1. beta-Si₃N₄, neutral vacant nitrogen site (Va_{N}) (site 1 of 2), 28-atom supercell: GGA-PBE net spin moment of the cell 1 μB, largest spin moment on one atom 0.272 μB
2. SnGeHf₂O₆, niobium on the hafnium site (Nb_{Hf}) in a sheet, site fraction 1/6: LDA net spin moment of the cell 1 μB, largest spin moment on one atom 0.517 μB
3. ordered Hf₀.₅Zr₀.₅O₂ in Pmma, orthorhombic, neutral lithium at an interstitial site (Liᵢ), 24-atom supercell: GGA-PBE (remark: doubtful) net spin moment of the cell 0.000 μB, largest spin moment on one atom 0.000 μB
4. ordered In₁.₅Al₀.₅O₃ in R3, rhombohedral, neutral vacant indium site (Va_{In}) (site 3 of 3), 40-atom supercell: GGA-PBEsol net spin moment of the cell 2.999 μB, largest spin moment on one atom 0.363 μB
5. KNbO₃ in Pm, monoclinic, neutral vacant niobium site (Va_{Nb}), 30-atom supercell: MS2 net spin moment of the cell 1 μB, largest spin moment on one atom 0.810 μB
6. molybdenite (MoS₂) in P6₃/mmc, hexagonal, bismuth on the molybdenum site (Bi_{Mo}), (0001)-oriented, in-plane biaxial strain of +1%, 1 of 8 sites doped: HSE03 (remark: doubtful) net spin moment of the cell 1 μB
7. TiSnS₄ in P-3m1, trigonal, neutral vacant sulfur site (Va_{S}) (next to 3 Ti), 24-atom supercell: PBE+D3(BJ) net spin moment of the cell 1.931 μB, largest spin moment on one atom 0.426 μB
8. BaSrHfZrO6 in P4/mmm, Sb substituting for Zr, 1 in 4: GGA-PBE (remark: doubtful) net spin moment of the cell 0.107 μB, largest spin moment on one atom 0.030 μB
9. ordered Ga₀.₆Al₀.₄N in Cm, monoclinic, cadmium on the aluminum site (Cd_{Al}) (site 1 of 2), site fraction 1/6: GGA-PBEsol (remark: doubtful) net spin moment of the cell 0.184 μB, largest spin moment on one atom 0.044 μB
10. ordered AlP₀.₃₇₅As₀.₆₂₅ in Cm, monoclinic, neutral vacant arsenic site (Va_{As}) (site 1 of 5), 32-atom supercell: GGA-PBE (remark: doubtful) net spin moment of the cell 0.111 μB, largest spin moment on one atom 0.016 μB
11. pyrite-type ZnSe₂, iodine on the selenium site (I_{Se}), site fraction 1/16: GGA-PBEsol net spin moment of the cell 1 μB, largest spin moment on one atom 0.242 μB
12. rhombohedral ZnIn2S4 in R3m, neutral Zn vacancy, 28-atom cell: LDA (remark: doubtful) net spin moment of the cell 0.199 μB, largest spin moment on one atom 0.036 μB
13. MgCdZn₂O₄ in P3m1, trigonal, neutral vacant oxygen site (Va_{O}) (site 3 of 8), 48-atom supercell: vdW-DF-cx net spin moment of the cell 0.000 μB, largest spin moment on one atom 0.000 μB
14. pyrochlore In₂Mn₂O₇, neutral manganese-on-indium antisite defect (Mn_{In}), 44-atom supercell: GGA-PBEsol net spin moment of the cell 28 μB, largest spin moment on one atom 3.868 μB
15. Si₇Ge₆Sn in Cm, monoclinic, neutral hydrogen at an interstitial site (Hᵢ), 42-atom supercell: AM05 (remark: doubtful) net spin moment of the cell 0.347 μB, largest spin moment on one atom 0.079 μB
16. hexagonal CsMgCl₃, neutral vacant cesium site (Va_{Cs}), 30-atom supercell: r²SCAN (remark: doubtful: the moment doesn't fit the electron count, so bands are partly filled on this k-mesh) net spin moment of the cell 0.750 μB, largest spin moment on one atom 0.045 μB
17. ordered Cd₀.₅Zn₀.₅S in P3m1, trigonal, neutral vacant cadmium site (Va_{Cd}), 36-atom supercell: GGA-PBEsol (remark: doubtful: the moment doesn't fit the electron count, so bands are partly filled on this k-mesh) net spin moment of the cell 1.201 μB, largest spin moment on one atom 0.147 μB
18. InAlS₃ in R-3, rhombohedral, chlorine on the sulfur site (Cl_{S}), site fraction 1/18: GGA-PBE (remark: doubtful: the moment doesn't fit the electron count, so bands are partly filled on this k-mesh) net spin moment of the cell 0.875 μB, largest spin moment on one atom 0.154 μB
19. zinc-blende BP in F-43m, neutral B-on-P antisite, 54-atom cell: GGA-PBEsol (remark: doubtful) net spin moment of the cell 0.132 μB, largest spin moment on one atom 0.011 μB
20. fluorite CaF₂, neutral hydrogen at an interstitial site (Hᵢ), 24-atom supercell: r2SCAN+D3(BJ)-ATM net spin moment of the cell 1 μB, largest spin moment on one atom 0.736 μB
21. TiGeSi2O8 in Immm, P substituting for O (next to 2 Si and 1 Ti), 1 in 24: r²SCAN net spin moment of the cell 1 μB, largest spin moment on one atom 0.391 μB
22. ilmenite-type LiNbO₃, neutral niobium-on-lithium antisite defect (Nb_{Li}), 40-atom supercell: GGA-PBE net spin moment of the cell 2 μB
23. ordered Mg₀.₅Zn₀.₅O in R-3m, rhombohedral, lithium on the magnesium site (Li_{Mg}), site fraction 1/7: GGA-PBEsol (remark: doubtful: the moment doesn't fit the electron count, so bands are partly filled on this k-mesh) net spin moment of the cell 0.657 μB, largest spin moment on one atom 0.051 μB
24. ScZnAlO₄ in R3m, rhombohedral, copper on the zinc site (Cu_{Zn}), site fraction 1/4: GGA-PBEsol net spin moment of the cell 0.999 μB, largest spin moment on one atom 0.588 μB
25. ordered Ge₁.₅Si₁.₅N₄ in R3, rhombohedral, oxygen on the nitrogen site (O_{N}) (next to 3 Ge), site fraction 1/16: PBEsol+D3(BJ) (remark: doubtful) net spin moment of the cell 0.000 μB, largest spin moment on one atom 0.000 μB
26. ordered CdS₀.₇₅Se₀.₂₅ in R3m, rhombohedral, phosphorus on the sulfur site (P_{S}) (site 3 of 3), site fraction 1/12: r²SCAN (remark: doubtful: the moment doesn't fit the electron count, so bands are partly filled on this k-mesh) net spin moment of the cell 0.779 μB, largest spin moment on one atom 0.187 μB
27. In₂Ga₂Se₃Te in P3m1, trigonal, antimony on the selenium site (Sb_{Se}) (site 1 of 3), site fraction 1/12: optB86b-vdW (remark: doubtful) net spin moment of the cell 0.223 μB, largest spin moment on one atom 0.049 μB
28. Ga₂Te₂S in Cc, monoclinic, neutral vacant gallium site (Va_{Ga}) (next to 2 S and 2 Te), 40-atom supercell: PBEsol+D3 (remark: doubtful: the moment doesn't fit the electron count, so bands are partly filled on this k-mesh) net spin moment of the cell 0.616 μB, largest spin moment on one atom 0.090 μB
29. MoSSe in P3m1, trigonal, antimony on the molybdenum site (Sb_{Mo}) (site 1 of 4), site fraction 1/12: PBE+D3(BJ) (remark: doubtful) net spin moment of the cell 0.151 μB, largest spin moment on one atom 0.045 μB
30. kesterite-type Cu₂ZnSnSe₄, vanadium on the tin site, site fraction 1/4: LDA net spin moment of the cell 0.929 μB, largest spin moment on one atom 1.237 μB
31. Na₂ZnGeO₄ in C2/m, monoclinic, copper on the zinc site (Cu_{Zn}), site fraction 1/4: GGA-PBE net spin moment of the cell 1 μB, largest spin moment on one atom 0.578 μB
32. nitratine (NaNO3) in R-3c, Hg substituting for Na, 1 in 8: SCAN net spin moment of the cell 1 μB, largest spin moment on one atom 0.429 μB